Simulation summary

GGA-PBE run on rhombohedral Na2ClBr (R-3m), (11-20) surface plane, t_film = 10.4 Å finished: surface energy = 0.3 J/m²
r²SCAN run on monoclinic PdCoSi2 (P21), (100) surface plane, t_film = 13.8 Å finished: work function = 4.7 eV
GGA-PBEsol run on rhombohedral PdCo3GeSi3 (R3), Al_{Co} defect, Al doping level: 16.7% finished: lattice constant a = 6.452 Å, lattice constant c = 8.202 Å, mean distance from the doped site to its 13 nearest neighbours = 2.650 Å, change in volume per atom = 4.931 %
PBE+U run on Pb2ZrTiO6 (P4mm) finished: volume = 14 Å³ per atom
r²SCAN run on rhombohedral Ca4SrS5 (R-3m), (11-20) surface plane, t_film = 8.1 Å finished: calculated band gap = 2.7 eV
PBE0@PBE run on trigonal ZnMgTe2 (P3m1), (11-20) surface plane, t_film = 6.7 Å finished: calculated smallest direct gap = 3.758 eV
GGA-PBEsol run on hexagonal lanthanum(III) oxide (P-3m1) finished: calculated smallest direct gap = 3.884 eV [measured: La2O3 (C-form, Ia-3): optical gap = 5.6 eV (film, onset of strong absorption, UV absorption edge)]
GGA-PBEsol run on corundum-type gallia finished: lattice constant a = 4.998 Å, lattice constant c = 13.44 Å [measured: a = 4.982, c = 13.433 Å (α (corundum))]
r²SCAN run on tetragonal BaO2 (I4/mmm), (110) surface, 13.3 Å film finished: calculated smallest direct gap = 2.790 eV
GGA-PBE run on rhombohedral NbK6SbSe8 (R3) (remark: doubtful: it includes the strain energy of another functional's geometry) finished: formation energy = -1.0 eV per atom
GGA-PBEsol run on orthorhombic Al8YTb (Imm2) finished: largest spin moment on one atom = 5.900 μB, energy of mixing from TbAl4 and YAl4 in the Imma structure = -0.448 meV/atom
rev-vdW-DF2 run on trigonal FeI3 (ferric iodide) (P-31m), neutral V_{Fe} defect, supercell of 24 atoms, under iron-rich conditions finished: formation energy = 0.7 eV
GGA-PBEsol run on cubic FeCo2Si (Fm-3m) (remark: doubtful) finished: density of states within about 0.4 eV of the Fermi level = 0.791 states/eV per atom, spin polarisation near the Fermi level = -48.59 %
EAM (force field) run on monoclinic Al5Cu4Ag (Cm) (remark: doubtful: it relaxed to a cell whose proportions differ from the given one's by over 8%; without LO-TO splitting) finished: highest zone-center phonon frequency = 305 cm⁻¹
optB88-vdW run on rhombohedral GeBi2Te4 (R-3m), 2D sheet, 2-layer finished: electron affinity = 4.5 eV
PET-OMat-S (machine-learned potential) run on InGa5AsSb5 (Cm) finished: formation energy = -0.1 eV per atom
GGA-PBE run on rhombohedral AlVO3 (R-3), (0001) surface plane, t_film = 13.6 Å finished: density of states within about 0.2 eV of the Fermi level = 0.661 states/eV per atom, spin polarisation near the Fermi level = 100 %, largest spin moment on one atom = 2.014 μB
vdW-DF run on B2 cobalt monosilicide, (110) surface plane, t_film = 11.7 Å finished: net magnetic moment = 0.2 μB per atom
GGA-PBEsol run on rutile tungsten(IV) oxide, (100) surface plane, t_film = 12.5 Å (remark: doubtful: it includes the strain energy of another functional's geometry) finished: surface energy = 1.8 J/m²
GGA-PBEsol run on cubic Ni20Fe3B6 (Fm-3m), Pt_{Ni} defect (3-fold site), 1 out of 20 (remark: doubtful: the average over energy may be far from the value at the Fermi level itself, and can even change the other way) finished: density of states within about 0.4 eV of the Fermi level = 0.781 states/eV per atom, spin polarisation near the Fermi level = -25.96 %
rev-vdW-DF2 run on rhombohedral Sb2Te3 (antimony tritelluride) (R-3m), neutral V_{Te} defect (6-fold site), supercell of 35 atoms, under tellurium-rich conditions (remark: doubtful: it includes the strain energy of another functional's geometry) finished: formation energy = 1.7 eV
LAK run on monoclinic CuLiO2 (C2/m) finished: calculated band gap = 0.9 eV
GGA-PBE run on PtNi, slab model of the (110) surface, approximately 12 Å thick, {100} in cubic notation, with iron replacing the outermost platinum finished: work function = 4.5 eV
GGA-PBEsol run on CsRbIn2Te4 (C2), P substituting for Te (site 2 of 2), 1 in 16 finished: substitution energy = 1.9 eV